First-principles data

Ta8Si (I4/mmm, tetragonal) by HSE06 → density of states within about 0.2 eV of the Fermi level 0.606 states/eV per atom
SrAg4Zn (P-6m2, hexagonal), +3% biaxial strain in the (0001) plane, other dimensions held by rMS-RPBEl → density of states within about 0.2 eV of the Fermi level 0.437 states/eV per atom, energy relative to the unstrained cell 14.20 meV/atom, mean in-plane stress, positive in tension 3.387 GPa
Ba2AgIn4Al3 (P-4m2) by LDA (remark: doubtful) → density of states within about 0.2 eV of the Fermi level 0.348 states/eV per atom
Y2Pd3ZnSi4 (P-4m2), +2% biaxial strain in the (001) plane by HSE06 → density of states within about 0.2 eV of the Fermi level 0.243 states/eV per atom, energy relative to the unstrained cell 5.614 meV/atom, mean in-plane stress, positive in tension 2.830 GPa